Calculated properties

crystal & symmetry & case & theory & remark & result \\
\hline
rhombohedral barium titanate & - & Mn_Ti & r2SCAN with HSE06 band edges & a charge may not be stable; such peaks were too low in GaN; this method missed its lab check on levels & free-to-bound emission peak (radiative hole capture, initial q = -1) 1.28 eV \\
aqueous cleavage of the Si-Ge bond of SiH2-Ge on an edge of a ten-atom cage cut from silicon and capped with H, as on a (100) face, with Si elsewhere (a cluster model of SiGe) by HF & - & associative pathway, 3 additional explicit waters, etchant concentration 1 mol/L & LC-ωPBE-D3(BJ)/SMD//B3LYP-D4 & this method missed its lab check; no saddle was found, so a constrained structure stands in for it & Gibbs free energy of TS2 (Si–Ge bond cleavage) relative to the separated reactants at 25 °C 121.9 kJ/mol \\
o-ZrO2 (Pca2₁, polar) with 1.56% of O sites vacant and uncompensated & - & (111) film at 0% biaxial strain, Zr32O63 cell, lowest unconstrained path found for polarization reversal in 32 formula units & r2SCAN meta-GGA & not checked against measurements; a path that begins at a vacancy wasn't tried & polarization reversal barrier 38.8 meV per formula unit \\
reactant complex of the gas-phase reaction Ru(dmpd)2 + C6H5OH → Ru(OC6H5)(dmpd) + Hdmpd & - & singlet; second reactant: a molecular model of a phenolic hydroxyl; surface modeled: an oxidised carbon mask, or a resist; Hdmpd: 2,4-dimethyl-1,3-pentadiene, dmpd: 2,4-dimethylpentadienyl & r2SCAN-D4//ωB97X-D3(BJ) & not checked against measurements & relative enthalpy at 298 K (vs. separated reactants) -33.7 kJ/mol \\
Ni(CH2CHCH) adsorbed on Al-terminated Ni2Al3(10-11) & - & - & rev-vdW-DF2 & - & d(Ni_ads–Al_surf), shortest 2.29 Å; d(C_ads–Al_surf), shortest 2.08 Å; adsorbate Ni–C bond length 1.99 Å; adsorbate C–H bond length 1.10 Å; length of the longest C-C bond within the adsorbed species 1.47 Å \\
non-crystalline In-Ga oxide of metal composition In:Ga = 1:5 & - & Ga atom (bonded to 4 O; 2.68 Å from the defect) at an O vacancy holding one H (charge -1; as H on metal; the missing O was bonded to 1 In and 2 Ga; nearest metals Ga at 1.4 Å, Ga at 1.6 Å, In at 2.4 Å, Ga at 2.9 Å and Ga at 3.4 Å) & HSE06 on r2SCAN geometries & such values missed their lab check; a learned potential made the glass; metals trap two of the electrons, and in HSE06 such forms are almost never as stable as charge +1 & ⁷¹Ga NMR quadrupolar coupling parameter C_Q 23.4 MHz \\
Si2N2O & Cmc21 & B on Si's site next to P on Si's site, charge 0, C1 symmetry, atom: the defect's B, with 3 N as neighbours & r2SCAN meta-GGA & - & largest eigenvalue of the on-site force-constant matrix (all other atoms held fixed) 37.7 eV/Å²; on-site IFC (intermediate axis, other atoms fixed) 36.9 eV/Å²; lowest eigenvalue of the single-atom Hessian (all other atoms frozen) 10.8 eV/Å² \\
Ga vacancy near the SiO2/GaN interface, polar faces & - & 1.2 Å into GaN from interface 2, N-face GaN (000-1) / SiO2, 4-fold N coordination & HSE06 hybrid DFT & one site in one model; includes a wider rearrangement of the stack; not converged with the cell's size; this method missed its lab check & thermodynamic charge transition level ε(+3/+2) referenced to the GaN valence band maximum 1.08 eV; depth of the (+3/+2) level below the GaN conduction band minimum 2.13 eV; ε(+3/+2) − E_VBM, a-SiO2 2.14 eV; EC − Et (+3/+2, a-SiO2) 5.34 eV; thermodynamic charge transition level ε(+2/+1) referenced to the GaN valence band maximum 1.46 eV; depth of the (+2/+1) level below the GaN conduction band minimum 1.75 eV \\
unfunctionalized (10-10) face of ZnO in the wurtzite structure & - & surface Zn atom (bonded to 3 O, and to N of the adsorbate; level with the adsorbate-free surface's top heavy atom; one of 2 alike) beside the adsorbed product of the step ZrCp(NMe2)3 → Zr(C5H5)(NMe2)2* + NMe2*, surface coverage 0.75 nm⁻² & PBEsol ΔSCF on r2SCAN+rVV10 geometries & its lab check passed, but had no case like this; the product may have lower forms & Zn 2p3/2 relative binding energy (substrate line set to zero) 0.59 eV \\
MoBr4(g) + 6 SiH2I2(g) → MoSi2(s) + SiBr4(g) + 3 SiI4(g) + 6 H2(g) & - & - & rev-vdW-DF2 & this method missed its lab check, putting depositions too far uphill & E_elec(products) − E_elec(reactants) -3.97 eV; Gibbs free energy of reaction at 200 °C and 1 bar partial pressure of each gas -4.80 eV; Gibbs free energy of reaction at 300 °C and 1 bar partial pressure of each gas -4.93 eV; Gibbs free energy of reaction at 400 °C and 1 bar partial pressure of each gas -5.08 eV \\
CH3CH2OH* → CH3CH2O* + H* on Mo(110) precovered with 10.7 O/nm² & - & supercell area of 1.12 nm² & rev-vdW-DF2 & not checked against measurements; the layer rearranges into a lower form than its reference; the layer has a lower arrangement that the search missed & reaction energy E_rxn, non-interacting separate adsorbates -1.20 eV \\
the third intermediate in the aqueous cleavage of the Sc-O bond of Sc(OH)2(H2O)-OSi(OH)3 (a cluster model of a silicate of Sc) by HF2⁻ & - & 3 further explicit waters, etchant at 1 mol/L, a path on which the metal first binds the new group; at this point: with the bond whole and a new group other than water on the metal & ωB97M-V/SMD//B3LYP-D4 & - & Sc-O WBO (bond to leaving group) 0.27; intrinsic atomic orbital partial charge on the central scandium atom 1.40 e; IAO atomic charge on the departing O atom -0.88 e \\